Simulation summary

We ran PBEsol on SnPbS2 (space group R-3m) and found that its total-energy difference E − E(ordered P4/mmm) is -2.776 meV/atom.